{"formula": "Pb4SnSe3Te2", "sg": "R3m", "case": "+1.5% biaxial strain in the (11-20) plane", "xc": "GGA-PBEsol", "E_strain [meV per atom]": 3.797, "average of the two in-plane principal stresses (tension taken as positive) [GPa]": 1.341}
{"formula": "MgYPd", "sg": "P63/mmc", "xc": "HSE06", "remark": "doubtful: it includes the strain energy of another functional's geometry", "ΔE relative to P6̄2m [meV per atom]": 81.57}